When Zr-site Al near the a-ZrO2/a-Al2O3 interface (2.7 Å into the amorphous ZrO2 from interface 1, at a site bonded to 8 O, Fermi level at the VBM of amorphous ZrO2, against fcc Al and hcp Zr) is calculated with DFT-HSE06 (remark: one site in one model; includes a wider rearrangement of the stack; a hybrid's energy for a metal is a doubtful reference; not checked against measurements), the formation energy of the defect with charge q = +1 is 2.54 eV.

When Ni(CH2CHCH)Cp adsorbed on Al-terminated NiAl(100) is calculated with r2SCAN+rVV10//rev-vdW-DF2 (remark: the same calculation in rev-vdW-DF2 missed its lab check), the formation energy referenced to solid Ni and gas-phase CH4 and H2 is 7.18 eV.

When CH3CHCH on Ir(100) is calculated with r2SCAN+rVV10//rev-vdW-DF2 (remark: the same calculation in rev-vdW-DF2 missed its lab check; some starts fell apart, so it may be short-lived), the formation energy with CH4(g) and H2(g) as reference states is 1.53 eV.

When NH2NH on Pt(111) is calculated with optB88-vdW//rev-vdW-DF2 (remark: the same calculation in rev-vdW-DF2 missed its lab check), the formation energy with NH3(g) and H2(g) as reference states is 0.85 eV.

When CH2 on the CH3-modified NiSi2(111) slab (silicon termination, initial CH3 surface density 5.2 per nm²) (in-plane cell area 1.15 nm²) is calculated with rev-vdW-DF2 (remark: this method missed its lab check on clean surfaces), the formation energy with CH4(g) and H2(g) as reference states is 1.12 eV and the ΔΔE_ads vs. clean surface (positive = weaker binding) is 0.06 eV.

When CH2CHCH adsorbed on Si-terminated IrSi(011) (axes b < a < c) precovered with 15.3 Si per nm² (1.57 nm² cell) is calculated with RPBE//rev-vdW-DF2 (remark: the same calculation in rev-vdW-DF2 missed its lab check on clean surfaces; the surface itself rearranges; an adsorbed state may be short-lived; the layer is metastable), the formation energy with CH4(g) and H2(g) as reference states is 3.11 eV and the ΔΔE_ads vs. clean surface (positive = weaker binding) is -0.29 eV.

We ran DFT-HSE06 on interstitial H near the Al2O3/Al0.25Ga0.75N(0001) interface (0.9 Å into the Al0.25Ga0.75N from interface 2, the N face, (000-1), of Al0.25Ga0.75N against Al2O3, bonded to 1 N at charge +1, bonded to 2 Al at charge -1, Fermi level at the VBM of Al0.25Ga0.75N, against H2 molecules) (remark: one site in one model; not checked against measurements) and found that its formation energy of the defect with charge q = +1 is -2.25 eV.

We ran HISS on a Ge vacancy near the interface of SiO2 on relaxed Si0.25Ge0.75(001) (4.7 Å into the Si0.25Ge0.75 from interface 2, at a site bonded to 3 Ge + 1 Si, Fermi level at the VBM of Si0.25Ge0.75, against Ge) (remark: one site in one model; a nearby site is lower; a lower state of another sort isn't counted; includes a wider rearrangement of the stack; the carrier is trapped on other atoms nearby; not checked against measurements) and found that its formation energy of the defect with charge q = +1 is 3.93 eV.

We ran DFT-r2SCAN on Sc on Al's site near the interface of amorphous Al2O3 on amorphous InGa3Zn2O8 (0.1 Å into the amorphous InGa3Zn2O8 from interface 1, at a site bonded to 5 O, Fermi level at the VBM of amorphous InGa3Zn2O8, against hcp Sc and fcc Al) (remark: one site in one model; not checked against measurements) and found that its formation energy of the defect with charge q = 0 is -0.47 eV.

When Rh(PF3) on P-precovered Rh(111) (6.0 P/nm²) (in-plane cell area 1.01 nm²) is calculated with r2SCAN+rVV10//rev-vdW-DF2 (remark: the same calculation in rev-vdW-DF2 missed its lab check on clean surfaces; the slab's lower magnetic state isn't used), the energy of formation from Rh(s), HF(g), PH3(g) and H2(g) is -3.14 eV.

We ran rev-vdW-DF2 on atomic H adsorbed on Co/Si-terminated CoSi(100) precovered with 2.6 acac per nm² (1.56 nm² cell, acac: acetylacetonate) (remark: this method missed its lab check on clean surfaces) and found that its formation energy referenced to gas-phase H2 is -0.17 eV.

We ran RPBE//rev-vdW-DF2 on SiHCl2 adsorbed on Si-terminated C54-TiSi2(111) precovered with 1.7 C6H6 per nm² (1.82 nm² cell) (remark: the same calculation in rev-vdW-DF2 missed its lab check on clean surfaces) and found that its formation energy relative to HCl(g), SiH4(g) and H2(g) is -1.52 eV.